Calculated properties

DFT-r2SCAN predicts that diffusion of the interstitial N along the coincidence interface of tetragonal MoSi2(110) with N-terminated TiN(111) (commensurate 4:9 interface supercell, rotated 0.1°, TiN strained 0.9%/0.6%) (remark: this method missed its lab check; an idealized interface) has a defect formation energy at the boundary minus that of the same defect in bulk MoSi2 of -3.41 eV.
DFT-HSE06 gives an O vacancy near the interface of HfO2/SiO2 on Si(001) (model 2) (a-HfO2 region, 0.3 Å from interface 3 (second interface of SiO2 with HfO2), 3-fold coordinated to Hf) (remark: one site in one model) a net magnetic moment (spin only) in charge state +1 of 1 μB, a R_min(Hf-Hf) across the vacancy (charge +1) of 3.45 Å and a maximum on-site spin moment from Hirshfeld partitioning, on Hf, charge state +1 of 0.36 μB.
G0W0@ωB97X-D3(BJ)//ωB97X-D3(BJ) predicts that gaseous ZrCl3(OSiH3) (name: trichloro(siloxo)zirconium) (remark: not checked against measurements) has a binding energy of occupied level 7 counted down from the HOMO, degenerate levels counted once of 15.3 eV, a binding energy of occupied level 8 counted down from the HOMO, degenerate levels counted once of 18.8 eV, a binding energy of occupied level 9 counted down from the HOMO, degenerate levels counted once of 24.6 eV, a binding energy of occupied level 10 counted down from the HOMO, degenerate levels counted once of 30.2 eV and a binding energy of occupied level 11 counted down from the HOMO, degenerate levels counted once of 38.8 eV.
PBE0-D3(BJ)/SMD//B3LYP-D4 predicts that the aqueous cleavage of the Si-O bond of Si(CH2Cl)(CH3)2-OSiH3 (a cluster model of a silylated oxide or low-k film) by water (helped by H3PO4) (3 further explicit waters, etchant at 1 mol/L, direct path with no adduct) (remark: this method missed its lab check; the change with temperature is unreliable) has a log10 of the pseudo-first-order Eyring rate constant per bond in s⁻¹ at 80 °C and 1 mol/L etchant of -4.3 and a log10 of the pseudo-first-order Eyring rate constant per bond in s⁻¹ at 160 °C and 1 mol/L etchant of -2.9.
r²SCAN+rVV10 predicts that the etch step *La + *OH + HCl(g) → *La-Cl + H2O(g) (HCl turning OH into H2O) on hydroxylated hexagonal La2O3(0001), with 10.0 OH per nm² (1.20 nm² cell) (remark: the surface has many forms, and lower ones may exist; the surface is metastable, as it has a lower form) has a shift in the out-of-plane dipole per cell relative to the pre-step surface (positive toward vacuum, after reaction and loss of any volatile product) of -0.21 e Å.
r²SCAN+rVV10 predicts that the band of the O-H stretch of OH bonded to Zr (the 3rd highest in wavenumber of 3 such; one mode per cell) at the reacting site before the step Zr-O-H* + Hf(NMe2)4 → Zr-O-Hf(NMe2)3* + HNMe2 (earlier: ZrCl4 binds at O-H and loses Cl as HCl, then H2O replaces the grafted group's Cl with OH, releasing HCl (three times)) on α-cristobalite SiO2(101) with 4.9 single silanols per nm² (1.6 nm² cell) has a bond length averaged over the stretching bonds of 0.963 Å and an axial component of the bond's Cartesian interatomic force constant of 49.4 eV/Å².
rev-vdW-DF2 with HSE06 band edges predicts that Cr_Al in InAlP2 (indium aluminum phosphide) [P-4m2, tetragonal] (chemical potentials referenced to the elemental phases) (remark: not checked against measurements) has a formation energy with the Fermi level at midgap of 2.03 eV and a thermodynamically stable charge state at EF = E_VBM + Eg/2 of 0.00 e.
BEEF-vdW on rev-vdW-DF2 geometries gives an ordered monolayer of the sulfonic acid C8H18O3S (R-SO3H → RSO3* + H*, R = octyl, H* on a surface anion) on pristine (010) surface of β-Ga2O3 (2.91 molecules/nm², 2 per cell) (remark: not checked against measurements; the uncoated surface has a lower, rebuilt form) a ΔE_rxn per molecule (vs uncoated surface + gas, negative if favourable) of -3.05 eV.
r²SCAN+rVV10 predicts that the band of the bend of OH bonded to Hf (one mode per cell) at the reacting site before the step O-H* + AlEt3 → O-AlEt2* + C2H6 on hydroxylated m-HfO2(-111) with 2.3 terminal and 2.3 bridging OH groups per nm² (cell covering 1.3 square nanometres) (remark: not checked against measurements) has an out-of-plane IR intensity per cell of 27 km/mol.
RPBE on rescaled r²SCAN geometries gives P diffusing interstitially in Ru-Al compound Ru2Al3 [I4/mmm, tetragonal] (remark: not checked against measurements) an energy barrier to diffusion parallel to the (001) plane uncorrected for zero-point vibrations of 1.26 eV and an activation energy for migration in the (001) plane including r2SCAN zero-point energy of 1.24 eV.
r²SCAN+rVV10 predicts that the band of the symmetric Si-C stretch of CH3 bonded to Si (one mode per cell) at the reacting site after the step SiMe2(NMe2)2 → SiMe2(NMe2)* + NMe2* on bare α-Al2O3(0001) (1.4 nm² cell) (remark: such values missed their lab check in r2SCAN+rVV10; other bonds also changed, which the equation doesn't show; the product may have lower forms) has an ω_harm of 707 cm^-1.
DD-RSH-CAM gives Y_Zr in ZrO2 (zirconium oxide) [P4_2/nmc, tetragonal] (remark: this method missed its lab check) a maximum stable charge state, q_max of 1 e and a lowest stable defect charge state of -1 e.